Simulation summary

## tetragonal InBa2O3F (space group P4/nmm, No. 129), (100) facet, terminated by InBa2O3F over InBa2O3F, from the bulk band edges
HSE06 results
ionization energy: 4.35 eV